compound; space group; system; method; remark; result
Co₂Pt₄AuNi; No. 99; -; PET-OMat-S (machine-learned potential); -; "elastic modulus C44 67.76 GPa; polycrystalline Poisson's ratio ν (Hill average) 0.341; polycrystalline longitudinal elastic wave velocity vl 4.054 km/s; vt (polycrystal) 1.993 km/s; ΘD (elastic) 274.7 K"
LaYCu₂O₄; No. 164; -; DFT-HSE06; -; cell volume per atom 16.7 Å^3/atom
GaAlAs₂; No. 160; -; DFT-r2SCAN; -; hole eff. mass (directional harmonic avg.) 0.184 m_e
Al6N2P3As; P3m1; at 8 GPa; MACE-MPA-0+D3(BJ) (machine-learned potential); -; cell volume per atom 15.8 Å^3/atom
Ti3NbC3; Cmcm; -; DFT-HSE06; -; computed band gap Eg 0.00 eV
PdPt₅; No. 12; -1.5% uniaxial strain along [010]; DFT-r2SCAN; -; "D(E) averaged from about 0.2 eV below to about 0.2 eV above EF 1.702 states/eV per atom; energy relative to the unstrained structure 2.245 meV atom⁻¹; uniaxial normal stress (compression negative) -3.549 GPa"
pyrochlore Y₂V₂O₇; -; at 4.5 GPa; PBEsol+DMFT; -; "largest persistent d-electron local moment in the paramagnet 0.978 μB; largest equal-time local magnetic moment of any d shell 1.520 μB"
Co₃Cu₂Al; No. 12; -; SevenNet-0 (machine-learned potential); -; cell volume per atom 11.5 Å^3/atom
In₄NP₂Sb; No. 156; P3m1 order with 10% unlike pairs; DFT-HSE06; doubtful: it includes the strain energy of another functional's geometry; ΔE relative to the P3m1 ordered structure (40% unlike pairs) -12.27 meV atom⁻¹
SO₂ (sulfurous anhydride); No. 41; -; HSE06+D3(BJ); -; computed band gap Eg 4.15 eV
CaScAgTe₃; No. 63; -; DFT-PBEsol; -; cell volume per atom 26.5 Å^3/atom
LuSeH; No. 187; -; HSEsol; -; "strong-absorption edge at α = 10 × 10⁴ cm⁻¹ 3.701 eV; power reflection coefficient at 589 nm 25.07 %; refractive index at a wavelength of 589 nm 3.005; extinction coefficient k at 589 nm 0.000; refractive index at a wavelength of 193 nm 2.541; extinction coefficient k at 193 nm 2.483"